Crystal & Space group & Theory & Seebeck coefficient calculated with AMSET at 600 K and a hole concentration of 10¹⁹ cm⁻³ [uV/K] & Polar optical phonon scattering rate of holes in the pure crystal at 600 K [per ps] & Fröhlich scattering fraction for holes in the impurity-free crystal at 600 K [%] \\
\hline
Li2CdGeTe4 & I-42m & AMSET without the carriers' screening of phonons (r2SCAN's bands fitted to HSE06's, with spin-orbit coupling) & 370 & 115.8 & 82 \\